compound & symmetry & case & method & nuclear quadrupole coupling constant (NQCC) of gallium-69 [MHz] & net spin within the atom's Voronoi cell [electrons] \\
\hline
wurtzite GaN & P63mc & Fe on Ga's site next to a vacancy of Ga, charge -2, spin 3, about C1 symmetry, nucleus: Ga with 4 N at 1.93 to 1.95 Å, 3.21 Å from the atom with the most spin & DD-PBE0 on HSE06 geometries & -4.04 & 0.009 \\